Calculated properties

## Sr3RhN3 (P63/m), neutral Rh vacancy, 28-atom cell
DFT-HSE06 results
near-Fermi-level density of states (DOS, window half-width ≈ 0.4 eV): 0.501 states/eV per atom

## Hf5In2, thin (100)-oriented layer, about 13 Å thick ({211} on the underlying cubic axes), with Zr for the outermost Hf
HSEsol+SOC results
computed band gap: 0.0 eV

## MgC2 (P42/mnm), Au substituting for Mg, 12.5% Au
RS-DDH results
remark: doubtful
computed largest energy gap near the Fermi level: 1.758 eV

## AlGaS3 (R3c, No. 161)
DFT-r2SCAN results
remark: doubtful
CBM effective mass: 0.50 mₑ

## Co2Hf (Fd-3m, No. 227)
DFT-PBEsol results
cell length a: 6.757 Å
lab value: a = 6.918 Å (C15 Cu2Mg type)

## CrEuO4 (I4_1/amd, No. 141)
DFT-HSE06 results
net magnetization: 1.2 μB/atom

## Mo2S3Te (P2/m, No. 10), two-dimensional crystal, 1 layer
HSE06+D3 results
cleavage energy: 0.4 J m-2

## CuMoNi3Ru3 (Pmm2, No. 25)
DFT-PBEsol results
near-Fermi-level density of states (DOS, window half-width ≈ 0.4 eV): 1.018 states/eV per atom
Voigt–Reuss–Hill shear modulus: 96.66 GPa
Young's modulus (Voigt–Reuss–Hill average): 257.4 GPa
largest normal-mode wavenumber at the simulation cell's Brillouin-zone center: 280.1 cm⁻¹
energy of mixing ΔE_mix (reference states: MoRu4Ni3 and MoCu4Ni3, both in space group Pmm2): -19.31 meV atom⁻¹
ν_VRH: 0.332

## Ca2BiSbO6 (R-3)
DFT-HSE06 results
computed largest energy gap near the Fermi level: 3.759 eV
computed E_gap (HOMO-LUMO): 3.759 eV

## F8Ge2Sn (C2/m, No. 12)
r2SCAN+rVV10 results
cell volume per atom: 15 Å³/atom

## CGaMnMo (P-3m1, No. 164)
PBEsol+DMFT results
maximum PM-phase persistent d-shell moment: 1.603 Bohr magnetons
largest instantaneous d-electron local moment: 2.409 Bohr magnetons

## Ir2La2P3Pt2 (I-4m2, No. 119), As replacing P (As_P) (5-fold site), 1 in 12
DFT-r2SCAN results
substitution energy E_sub: 0.6 eV

## LaNNiSi (P4/nmm, No. 129), neutral La monovacancy (V_La), 32-atom cell
r2SCAN+rVV10 results
near-Fermi-level density of states (DOS, window half-width ≈ 0.4 eV): 0.420 states/eV per atom

## Al3GaPSb3 (Amm2, No. 38), Si replacing P (Si_P), 1 in 4
DFT-r2SCAN results
computed largest energy gap near the Fermi level: 0.833 eV
computed E_gap (HOMO-LUMO): 0.000 eV

## C2Ge3PbSi14 (Pm, No. 6)
DFT-r2SCAN results
computed band gap: 0.0 eV

## CuHfPdSi2 (1 0 0) surface (I-4m2, No. 119), 3.8 Å film
DFT-HSE06 results
remark: doubtful: it includes the strain energy of another functional's geometry
E_surf: 1.9 J m-2

## Ag2InY5 (I4/mcm, No. 140), Hg replacing In (Hg_In), 1 in 4
r2SCAN+SOC results
substitution energy E_sub: 0.1 eV

## FeGa12Y4 (Im-3m, No. 229), neutral Ga monovacancy (V_Ga) (5-fold site), 34-atom cell, from the pure elements
DFT-r2SCAN results
remark: doubtful
formation energy: 1.5 eV

## CaLaS2 (1 1 0) surface (P4/mmm, No. 123), 8.6 Å film
optB88-vdW results
computed band gap: 0.0 eV

## Ba3O9Sc4 (R-3m, No. 166)
DFT-r2SCAN results
computed largest energy gap near the Fermi level: 3.972 eV
computed E_gap (HOMO-LUMO): 3.972 eV

## MoNb2S8V (P-6m2, No. 187), P replacing S (P_S) (site 2 of 4), 1 in 24
r2SCAN+D3(BJ) results
remark: doubtful
cell spin magnetic moment: 8.172 Bohr magnetons

## CaGeO3 perovskite (Pnma, No. 62), Zn replacing Ca (Zn_Ca), 25% Zn
r2SCANh results
computed largest energy gap near the Fermi level: 3.792 eV
computed E_gap (HOMO-LUMO): 3.792 eV

## CuAu-type NiPt, Li replacing Pt (Li_Pt), 1 in 16
PBEsol+DMFT results
maximum PM-phase persistent d-shell moment: 0.336 Bohr magnetons
largest instantaneous d-electron local moment: 1.067 Bohr magnetons

## MgRh2Zn3Si2 (P3m1), neutral Si vacancy (site 1 of 2), 32-atom cell
DFT-r2SCAN results
greatest distance moved by any host atom: 0.097 Å